Calculated properties

wurtzite AlAs, [0001] axis strained uniaxially by +1% by PBEsol → electron effective mass m* 0.29 m₀; vs observed: unstrained AlAs (F-43m): electron mass = 0.71 m_e (density-of-states, X minimum)
triclinic C<sub>14</sub>H<sub>14</sub>N<sub>4</sub>O<sub>6</sub> (#2) by r2SCAN+D3(BJ) → electron effective mass m* 4.32 m₀
C5H12O4 (I-4) by rVV10 → electron effective mass m* 0.84 m₀
triclinic C<sub>3</sub>H<sub>6</sub>N<sub>8</sub> (#2), (001) biaxial strain, ε = -1% by r2SCAN+D4 (remark: doubtful) → electron effective mass m* 4.04 m₀
orthorhombic InGaSSe (#31), (001) biaxial strain, ε = -2% by PBEsol (remark: doubtful: it relaxed to a cell whose proportions differ from the given one's by over 8%) → electron effective mass m* 0.19 m₀
C22H15Br2O6P (P1) by HSE06+D3(BJ) (remark: doubtful) → electron effective mass m* 3.99 m₀
monoclinic C<sub>4</sub>O<sub>2</sub>Se<sub>4</sub> (#14) by rVV10 → electron effective mass m* 1.73 m₀
tetragonal Bi<sub>2</sub>Sb<sub>4</sub>O<sub>8</sub>BrCl (#139) by TASK → electron effective mass m* 0.32 m₀
orthorhombic C<sub>6</sub>H<sub>2</sub>Br<sub>2</sub>N<sub>2</sub>O (#19) by r2SCAN+rVV10 → electron effective mass m* 4.19 m₀
C18H15NO2 (P21), at 1.5 GPa by HSE06+D3 → electron effective mass m* 1.94 m₀
rhombohedral TiSi<sub>4</sub>C<sub>5</sub> (#160), [1-100] axis strained uniaxially by +2% by GFN1-xTB (tight binding) → electron effective mass m* 1.43 m₀
Sn3Cl4Br2 (P-3m1) by GLLB-SC → electron effective mass m* 0.67 m₀
C14H8O2 (P21/c), at 0.5 GPa by r²SCAN → electron effective mass m* 2.94 m₀
trigonal La<sub>2</sub>NOCl (#156) by SG4 → electron effective mass m* 0.67 m₀
monoclinic InLaGe<sub>2</sub>O<sub>7</sub> (#12) by PBEsol → electron effective mass m* 0.36 m₀
orthorhombic CsLaCdSe<sub>3</sub> (#63) by r²SCAN → electron effective mass m* 0.30 m₀
ZrSnSi2O8 (I-4), +1.5% biaxial strain in the (001) plane by r²SCAN → electron effective mass m* 0.52 m₀
Mg2V2O7 (P-1), +0.5% uniaxial strain along [010] by r²SCAN → electron effective mass m* 6.20 m₀
monoclinic CaPb<sub>3</sub>Ge<sub>2</sub>O<sub>8</sub> (#5), [010] axis strained uniaxially by -0.5% by PBEsol → electron effective mass m* 1.26 m₀
In4Hf2GeO12 (P1), on the lattice of In4Hf2SnO12 by r²SCAN → electron effective mass m* 0.30 m₀
orthorhombic Ga<sub>4</sub>AlAsP<sub>4</sub> (#44), under +6.75% shear between [100] and [010] by r²SCAN → electron effective mass m* 0.32 m₀
rhombohedral BiGaCl<sub>6</sub> (#148) by PBEsol → electron effective mass m* 0.96 m₀
rhombohedral Sc<sub>2</sub>SSe<sub>2</sub> (#160) by r2SCAN+D3(BJ) → electron effective mass m* 0.71 m₀
high-pressure clinoenstatite (MgSiO<sub>3</sub>), (100) biaxial strain, ε = +2% by r²SCAN → electron effective mass m* 0.42 m₀
triclinic Hf<sub>2</sub>ZrSnS<sub>8</sub> (#1) by r2SCAN+D3(BJ) → electron effective mass m* 0.44 m₀
monoclinic GaSbO<sub>4</sub> (#12) by PBEsol → electron effective mass m* 0.22 m₀
BaPdO3 (P63mc) by HSE06 → electron effective mass m* 1.45 m₀
demicheleite-(I) (BiSI) (#62) by rev-vdW-DF2 → electron effective mass m* 0.33 m₀
tetragonal CsNa<sub>3</sub>S<sub>2</sub> (#115) by TASK → electron effective mass m* 0.42 m₀
tetragonal Ra<sub>2</sub>Sr<sub>2</sub>SiGe (#115) by HSE12s → electron effective mass m* 0.16 m₀
monoclinic Li<sub>2</sub>LaSbTe<sub>3</sub>S (#6) by r2SCAN+D3(BJ)+SOC (remark: doubtful) → electron effective mass m* 0.44 m₀
GdY3Al4O12 (Pm), on the lattice of GdY3Sc4O12 by HSE06 → electron effective mass m* 0.38 m₀